First-principles data

With r²SCAN+rVV10//rev-vdW-DF2, we obtain for MoO2Cl2* + SiI3* -> MoO2Cl* + SiClI3* on Si-terminated Mo3Si (110) (remark: the same calculation in rev-vdW-DF2 missed its lab check; close to its periodic image, so may depend on the cell's size; further bonds break past the saddle) a reaction barrier referenced to the separately adsorbed reactants of 0.91 eV.
With r²SCAN+rVV10, we obtain for EtOH adsorbed on hydroxylated monoclinic HfO2(-111), with 2.3 terminal OH, 2.3 bridging OH and 2.3 H2O per nm² (coverage 0.76 per nm², intact) an E_def,surf of 0.20 eV, a distortion energy of the adsorbate, E_dist,ads of 0.04 eV, an E_int between the deformed adsorbate and surface of -1.50 eV and a dispersion component of the adsorption energy from the nonlocal correlation functional of -0.26 eV.
With r²SCAN, we obtain for B substituting for Si at the coincidence interface of tetragonal WSi2(110) with Si-terminated 3C-SiC(111) (most stable site, one solute atom per 0.71 nm², matched at 4:9 surface cells, rotated by 0.2°, SiC strained by -1.7% and -2.5%) (remark: an idealized interface, with no sites tried inside the SiC) a nearest Si neighbour distance from the B solute of 2.02 Å, a nearest W neighbour distance from the B solute of 2.27 Å, a Bader charge of the B solute of -1.29 e, an on-site moment of the B solute by Hirshfeld population analysis of 0.00 Bohr magnetons and an atomic volume of the B solute (Voronoi) of 13.7 Å^3.
With r²SCAN, we obtain for an O atom (bonded to 4 In at 2.15 to 2.24 Å) in amorphous indium gallium zinc oxide with an atomic ratio of In:Ga:Zn = 10:1:1 (defect-free, quenched sample 3) (remark: such values missed their lab check; a learned potential made the glass) an oxygen-17 quadrupolar coupling C_Q of 2.50 MHz and an EFG tensor asymmetry of 0.61.